DFT results

Y3Te2Se2 (C2/m)
functional: HSE06 hybrid DFT
computed band gap: 0.00 eV

monoclinic CoRuNi16 (C2/m, No. 12)
functional: HSE06 hybrid DFT
computed band gap: 0.00 eV

CaIrGaSn (Cmc21), at 0.5 GPa
functional: DFT (PBEsol)
density of states within about 0.2 eV of the Fermi level: 0.476 states/eV per atom

CdPb4S4Se (R3m), +0.75% uniaxial strain along [11-20]
functional: r2SCAN meta-GGA
hole mass (harmonic mean over directions): 0.250 m_e
energy relative to the unstrained cell: 0.231 meV/atom
uniaxial stress, positive in tension: 0.423 GPa